Simulation summary

## Si dangling bond (backed by three O) with B in place of the Si near the interface of nitrided SiO2 on Si(001), distance from interface 1 into the amorphous SiO₂: 5.9 Å
HSE06 results
remark: one site in one model; not checked against measurements
passivation reaction energy (negative if exothermic) exchanging atoms with α-rhombohedral B and Si (Fermi level at mid-gap of Si): -1.26 eV